Simulation summary

* interstitial C near the SiO$_2$/4H-SiC interfaces on both polar faces (model 3), 4.8 Å into the amorphous SiO2 from interface 1, the Si face, (0001), of 4H-SiC against SiO2, bonded to 1 O + 1 Si at charge +2, bonded to 1 O + 2 Si at charge -2: HSE06 (remark: one site in one model; includes a wider rearrangement of the stack; the defect moves or rebonds away from this site; its depth differs with its charge; this method missed its lab check) effective electron correlation energy, U_eff, of the defect in charge state +1 -0.94 eV, effective electron correlation energy, U_eff, of the defect in charge state 0 3.50 eV
* interstitial hydrogen near the interface between Si$_2$N$_2$O and Si(001), 0.4 Å into the amorphous Si2N2O from interface 2, bonded to 1 N at charge +1, bonded to 1 N at charge -1: TASK (remark: one site in one model; the H stays a proton, with its electrons on the stack's own atoms; the same calculation in HSE06 missed its lab check) effective electron correlation energy, U_eff, of the defect in charge state 0 -0.87 eV
* interstitial O atom in the vicinity of the a-Al$_2$O$_3$/a-SiO$_2$ interface, 2.6 Å into the amorphous Al2O3 from interface 1, bonded to 1 Al + 1 Si at charge +1, bonded to 1 Al + 1 Si at charge -2: r2SCAN (remark: one site in one model; includes a wider rearrangement of the stack; the defect moves or rebonds away from this site; not converged with the cell's size; its depth differs with its charge; the same calculation in HSE06 missed its lab check) effective electron correlation energy, U_eff, of the defect in charge state 0 -0.50 eV
* interstitial-type O defect near the interface of an orthorhombic Hf$_{0.5}$Zr$_{0.5}$O$_2$(100) layer on non-crystalline SiO$_2$, 1.3 Å into the amorphous SiO2 from interface 1, bonded to 1 O + 1 Si at charge 0, bonded to 1 Hf + 1 Si at charge -2: HSE06 (remark: one site in one model; this method missed its lab check) effective electron correlation energy, U_eff, of the defect in charge state -1 -1.28 eV
* interstitial H near the HfO$_2$–InAs(001) interface (In-terminated InAs), 2.1 Å into the InAs from interface 1, the upper cation-terminated (001) face of InAs against HfO2, bonded to 1 As at charge +1, bonded to 1 In at charge -1: HISS (remark: one site in one model; the same calculation in HSE06 missed its lab check) effective electron correlation energy, U_eff, of the defect in charge state 0 -0.27 eV
* interstitial-type H defect near the interface of an orthorhombic HfO$_2$(100) layer on non-crystalline Al$_2$O$_3$, 3.6 Å into the amorphous Al2O3 from interface 1, bonded to 1 O at charge +1, bonded to 2 Al at charge -1: HISS (remark: one site in one model; includes a wider rearrangement of the stack; the same calculation in HSE06 missed its lab check) effective electron correlation energy, U_eff, of the defect in charge state 0 -3.29 eV
* an O vacancy near the interface of amorphous La2O3 on amorphous HfO2, 0.4 Å into the amorphous HfO2 from interface 2, at a site bonded to 3 Hf + 1 La: HSE06 (remark: one site in one model; not converged with the cell's size; this method missed its lab check) effective electron correlation energy, U_eff, of the defect in charge state 0 0.64 eV, effective electron correlation energy, U_eff, of the defect in charge state -1 0.12 eV
* interstitial O atom in the vicinity of the a-La$_2$O$_3$/a-SiO$_2$ interface, 2.7 Å into the amorphous La2O3 from interface 1, bonded to 2 La + 1 O at charge 0, bonded to 3 La + 1 Si at charge -2: r2SCAN (remark: one site in one model; includes a wider rearrangement of the stack; the defect moves or rebonds away from this site; not converged with the cell's size; the same calculation in HSE06 missed its lab check) effective electron correlation energy, U_eff, of the defect in charge state -1 -0.55 eV
* vacancy on the Si site near the interface of the HfO$_2$/SiO$_2$ layers on Si(110), 2.7 Å into the Si from interface 4, the lower (110) face of Si against SiO2, at a site bonded to 4 Si: HISS (remark: one site in one model; a nearby site is lower; a lower state of another sort isn't counted; not converged with the cell's size; the same calculation in HSE06 missed its lab check) effective electron correlation energy, U_eff, of the defect in charge state +1 0.57 eV, effective electron correlation energy, U_eff, of the defect in charge state 0 0.30 eV
* amorphous indium gallium zinc oxide (In:Ga:Zn = 1:1:2 in atomic ratio) with interstitial oxygen, at a site where it rests at charge 0 as a peroxide ion, with O bonded to Ga at 1.89 Å, Ga at 1.97 Å, and O bonded to Zn at 2.10 Å, In at 2.14 Å: r2SCAN (remark: a learned potential made the glass; not checked against measurements, and a related check on crystals missed; a single hole may be bound too weakly; one site in one model; includes a lasting rearrangement of the glass; a lower form of another sort isn't counted; the holes would rather be in the valence band) effective U parameter (correlation energy) -0.67 eV
* oxygen vacancy (V_O) in the vicinity of the HfO$_2$/GaAs(110) interface, 3.2 Å into the amorphous HfO2 from interface 1, the upper (110) face of GaAs against HfO2, at a site bonded to 4 Hf: TASK (remark: one site in one model; a lower structure may be missing; the same calculation in HSE06 missed its lab check) effective electron correlation energy, U_eff, of the defect in charge state +1 0.05 eV
* an O vacancy near the interface of amorphous Y2O3 on amorphous SiO2, 0.7 Å into the amorphous Y2O3 from interface 1, at a site bonded to 1 Si + 3 Y: r2SCAN (remark: one site in one model; a nearby site is lower; a lower state of another sort isn't counted; a lower structure may be missing; the same calculation in HSE06 missed its lab check) effective electron correlation energy, U_eff, of the defect in charge state +1 0.49 eV
* Zr on Al's site near the interface of amorphous ZrO2 on amorphous Al2O3, 0.8 Å into the amorphous Al2O3 from interface 1, at a site bonded to 5 O: HSE06 (remark: one site in one model; includes a wider rearrangement of the stack; not converged with the cell's size; this method missed its lab check) effective electron correlation energy, U_eff, of the defect in charge state 0 0.13 eV
* an O vacancy near the interface of SiO2 on relaxed Si0.25Ge0.75(001), 2.9 Å into the amorphous SiO2 from interface 2, at a site bonded to 2 Si: HSE06 (remark: one site in one model; this method missed its lab check) effective electron correlation energy, U_eff, of the defect in charge state +1 -2.81 eV
* Si on C's site near the interface of Al2O3 on 4H-SiC(0001), 0.5 Å into the 4H-SiC from interface 2, the C face, (000-1), of 4H-SiC against Al2O3, at a site bonded to 1 O + 3 Si: r2SCAN (remark: one site in one model; involves a charge that breaks a bond of the interface's own; not converged with the cell's size; the same calculation in HSE06 missed its lab check) effective electron correlation energy, U_eff, of the defect in charge state 0 0.91 eV, effective electron correlation energy, U_eff, of the defect in charge state -1 -0.28 eV
* a Ga vacancy near the interface of pseudomorphic Al0.5Ga0.5N on GaN(0001), 1.0 Å into the GaN from interface 1, the Ga face, (0001), of GaN against Al0.5Ga0.5N, at a site bonded to 4 N: TASK (remark: one site in one model; the same calculation in HSE06 missed its lab check) effective electron correlation energy, U_eff, of the defect in charge state -1 0.45 eV, effective electron correlation energy, U_eff, of the defect in charge state -2 0.43 eV
* H_i near the interface between amorphous SiO$_2$ and β-Ga$_2$O$_3$(010), 3.4 Å into the amorphous SiO2 from interface 1, bonded to 1 O at charge +1, bonded to 1 Si at charge -1: r2SCAN (remark: one site in one model; its depth differs with its charge; the same calculation in HSE06 missed its lab check) effective electron correlation energy, U_eff, of the defect in charge state 0 -3.19 eV
* interstitial O atom in the vicinity of the a-HfO$_2$/a-SiO$_2$ interface, 2.1 Å into the amorphous HfO2 from interface 2, bonded to 1 Hf + 1 Si at charge 0, bonded to 2 Hf + 1 Si at charge -2: HSE06 (remark: one site in one model; the defect moves or rebonds away from this site; its depth differs with its charge; this method missed its lab check) effective electron correlation energy, U_eff, of the defect in charge state -1 -0.52 eV
* an O vacancy near the interface of amorphous Al2O3 on SnO(001), 7.6 Å into the SnO from interface 2, at a site bonded to 4 Sn: HISS (remark: one site in one model; not converged with the cell's size; the same calculation in HSE06 missed its lab check) effective electron correlation energy, U_eff, of the defect in charge state +1 0.22 eV
* self-trapped holes (a peroxide at charge +2) in amorphous Ga-Zn oxide (Ga:Zn = 1:5), on atoms within a few Å of an O site at the top of the valence band, originally bonded to Ga at 1.89 Å, Zn at 2.02 Å, Zn at 2.08 Å, Zn at 2.16 Å: HSE06 (remark: a learned potential made the glass; not checked against measurements, and a related check on crystals missed; a single hole may be bound too weakly; one site in one model; includes a lasting rearrangement of the glass; a lower form of another sort isn't counted) effective U parameter (correlation energy) -1.84 eV
* N dopant at the O site of amorphous In-Zn-O with cation ratio In:Zn = 5:1, at an O site originally bonded to In at 2.04 Å, In at 2.07 Å, In at 2.11 Å: HISS (remark: a learned potential made the glass; not checked against measurements, and a related check on crystals missed; a single hole may be bound too weakly; one site in one model; includes a lasting rearrangement of the glass) effective U parameter (correlation energy) 0.56 eV
* Zn replacing Al near the interface of an amorphous Al$_2$O$_3$ layer on amorphous InGaZnO$_4$, 0.0 Å into the amorphous InGaZnO4 from interface 1, at a site bonded to 5 O: HSE06 (remark: one site in one model; involves a charge at which the stack's own anions bond to each other; this method missed its lab check) effective electron correlation energy, U_eff, of the defect in charge state 0 -0.75 eV
* an N vacancy near the interface of SiO2 on GaN(1-100), 3.3 Å into the GaN from interface 1, at a site bonded to 4 Ga: HISS (remark: one site in one model; the same calculation in HSE06 missed its lab check) effective electron correlation energy, U_eff, of the defect in charge state +2 -0.05 eV, effective electron correlation energy, U_eff, of the defect in charge state +1 2.58 eV, effective electron correlation energy, U_eff, of the defect in charge state 0 -0.05 eV
* V_In near the interface of coherently strained In$_{0.5}$Ga$_{0.5}$As on InP(001), 5.1 Å into the In0.5Ga0.5As from interface 1, at a site bonded to 4 As: r2SCAN (remark: one site in one model; the defect moves or rebonds away from this site; the same calculation in HSE06 missed its lab check) effective electron correlation energy, U_eff, of the defect in charge state -1 0.21 eV